Crystal & Space group & System & Method & Result & measured \\
\hline
AgCdCuPbSe4 & I-4 & - & DFT (PBEsol) & C33 62.76 GPa; C44 20.82 GPa; ν_H 0.380; aggregate compressional wave velocity V_P 3.409 km s⁻¹; transverse elastic wave velocity in the polycrystal 1.500 km s⁻¹; elastic-constant Debye temperature T_D 169.5 K & - \\
F6GaInMn & P312 & - & DFT (PBEsol) & C33 34.49 GPa; C44 10.07 GPa; largest atomic spin magnetic moment 4.352 Bohr magnetons; ν_H 0.360; aggregate compressional wave velocity V_P 3.629 km s⁻¹; transverse elastic wave velocity in the polycrystal 1.699 km s⁻¹ & - \\
Al2GeIr2 & P-3m1 & - & hybrid DFT (HSE06) & C33 320.9 GPa; C44 93.13 GPa; ν_H 0.315; aggregate compressional wave velocity V_P 5.352 km s⁻¹; transverse elastic wave velocity in the polycrystal 2.782 km s⁻¹; elastic-constant Debye temperature T_D 371.9 K & - \\
calcite calcium carbonate & R-3c & at p = 7.5 GPa & DFT (PBEsol) & C33 108.1 GPa; C44 42.65 GPa; ν_H 0.364; aggregate compressional wave velocity V_P 7.356 km s⁻¹; transverse elastic wave velocity in the polycrystal 3.400 km s⁻¹; elastic-constant Debye temperature T_D 509.1 K & CaCO3 (R-3c) at ambient pressure: Debye temperature = 487 K (from elastic constants); CaCO3 (calcite, R-3c) at ambient pressure: C33 = 84 GPa, C44 = 32.7 GPa (single crystal, 298 K), Poisson's ratio = 0.32, longitudinal speed of sound = 6.64 km/s, transverse speed of sound = 3.27 km/s \\
CrNb2 & I4/mcm & - & hybrid DFT (HSE06) & C33 256.4 GPa; C44 25.08 GPa; ν_H 0.420; aggregate compressional wave velocity V_P 5.475 km s⁻¹; transverse elastic wave velocity in the polycrystal 2.034 km s⁻¹; elastic-constant Debye temperature T_D 271.5 K & - \\
Ag2ClCs3 & P4/mmm & - & rev-vdW-DF2 & C33 24.21 GPa; C44 8.23 GPa; ν_H 0.220; aggregate compressional wave velocity V_P 2.241 km s⁻¹; transverse elastic wave velocity in the polycrystal 1.343 km s⁻¹; elastic-constant Debye temperature T_D 128.2 K & - \\
Se2V3 & I4/mmm & - & rVV10 & C33 68.31 GPa; C44 9.05 GPa; ν_H 0.290 & - \\
AuCoPdSn2 & P3m1 & - & hybrid DFT (HSE06) & C33 210.9 GPa; C44 27.51 GPa; ν_H 0.380; aggregate compressional wave velocity V_P 3.984 km s⁻¹; transverse elastic wave velocity in the polycrystal 1.752 km s⁻¹; elastic-constant Debye temperature T_D 225.0 K & - \\
Y3CoAl3Sn2 & P-62m & - & HSE12s & C33 169.6 GPa; C44 88.03 GPa; ν_H 0.205; aggregate compressional wave velocity V_P 5.462 km s⁻¹; transverse elastic wave velocity in the polycrystal 3.326 km s⁻¹; elastic-constant Debye temperature T_D 395.1 K & - \\
GaPd2Zr & P63/mmc & - & DFT (PBEsol) & C33 270.9 GPa; C44 43.05 GPa; ν_H 0.353; aggregate compressional wave velocity V_P 5.046 km s⁻¹; transverse elastic wave velocity in the polycrystal 2.406 km s⁻¹; elastic-constant Debye temperature T_D 315.1 K & - \\
Zr4B2SnGe & P-6m2 & - & DFT (PBEsol) & C33 225.7 GPa; C44 88.45 GPa; ν_H 0.228; aggregate compressional wave velocity V_P 5.931 km s⁻¹; transverse elastic wave velocity in the polycrystal 3.519 km s⁻¹; elastic-constant Debye temperature T_D 442.2 K & - \\
LaGe2TaO8 & I-4m2 & - & DFT (PBEsol) & C33 413.2 GPa; C44 54.34 GPa; ν_H 0.338; aggregate compressional wave velocity V_P 6.417 km s⁻¹; transverse elastic wave velocity in the polycrystal 3.172 km s⁻¹; elastic-constant Debye temperature T_D 455.4 K & - \\